* TlAgO$_{2}$ (space group R-3m): r²SCAN mean Bader basin volume V$_{Bader}$ of Tl 15.8 Å^3, mean Bader basin volume V$_{Bader}$ of Ag 23.1 Å^3, mean Bader basin volume V$_{Bader}$ of O 13.1 Å^3
* Sr$_{2}$PtHfO$_{6}$ (space group P2$_{1}$/c): r²SCAN mean Bader basin volume V$_{Bader}$ of Sr 15.9 Å^3, mean Bader basin volume V$_{Bader}$ of Pt 12.0 Å^3, mean Bader basin volume V$_{Bader}$ of Hf 9.6 Å^3, mean Bader basin volume V$_{Bader}$ of O 12.7 Å^3
* SrCa3Sn4O12 (space group Pm): r²SCAN mean Bader basin volume V$_{Bader}$ of Sr 15.3 Å^3, mean Bader basin volume V$_{Bader}$ of Ca 11.7 Å^3, mean Bader basin volume V$_{Bader}$ of Sn 9.7 Å^3, mean Bader basin volume V$_{Bader}$ of O 13.6 Å^3
* VAsTe (space group Immm): r²SCAN mean Bader basin volume V$_{Bader}$ of V 10.9 Å^3, mean Bader basin volume V$_{Bader}$ of As 21.6 Å^3, mean Bader basin volume V$_{Bader}$ of Te 27.5 Å^3
* BaLaCu$_{2}$Ge$_{2}$ (space group P-3m1): r²SCAN mean Bader basin volume V$_{Bader}$ of Ba 28.2 Å^3, mean Bader basin volume V$_{Bader}$ of La 22.6 Å^3, mean Bader basin volume V$_{Bader}$ of Cu 19.2 Å^3, mean Bader basin volume V$_{Bader}$ of Ge 27.6 Å^3
* Zr$_{2}$Mn$_{3}$Al (space group P6$_{3}$/mmc): r²SCAN mean Bader basin volume V$_{Bader}$ of Zr 16.4 Å^3, mean Bader basin volume V$_{Bader}$ of Mn 17.6 Å^3, mean Bader basin volume V$_{Bader}$ of Al 15.7 Å^3
* MnFe (space group P4/mmm): r²SCAN mean Bader basin volume V$_{Bader}$ of Mn 12.4 Å^3, mean Bader basin volume V$_{Bader}$ of Fe 13.0 Å^3
* cubic perovskite AgMgF$_{3}$: r²SCAN mean Bader basin volume V$_{Bader}$ of Ag 18.2 Å^3, mean Bader basin volume V$_{Bader}$ of Mg 4.2 Å^3, mean Bader basin volume V$_{Bader}$ of F 12.5 Å^3
* ScTiGa (space group P4/nmm): r²SCAN mean Bader basin volume V$_{Bader}$ of Sc 12.7 Å^3, mean Bader basin volume V$_{Bader}$ of Ti 14.9 Å^3, mean Bader basin volume V$_{Bader}$ of Ga 29.7 Å^3
* Ta$_{3}$Mo$_{2}$B$_{6}$ (space group Cmmm): r²SCAN mean Bader basin volume V$_{Bader}$ of Ta 11.8 Å^3, mean Bader basin volume V$_{Bader}$ of Mo 13.4 Å^3, mean Bader basin volume V$_{Bader}$ of B 8.5 Å^3
* C$_{22}$H$_{18}$CdN$_{8}$O$_{8}$ (space group P-1): r2SCAN+rVV10 mean Bader basin volume V$_{Bader}$ of Cd 15.3 Å^3, mean Bader basin volume V$_{Bader}$ of C 9.5 Å^3, mean Bader basin volume V$_{Bader}$ of O 15.9 Å^3, mean Bader basin volume V$_{Bader}$ of N 11.7 Å^3, mean Bader basin volume V$_{Bader}$ of H 5.2 Å^3
* CuAu$_{3}$Zn$_{6}$ (space group P2$_{1}$/m): r²SCAN mean Bader basin volume V$_{Bader}$ of Cu 12.9 Å^3, mean Bader basin volume V$_{Bader}$ of Au 20.1 Å^3, mean Bader basin volume V$_{Bader}$ of Zn 12.3 Å^3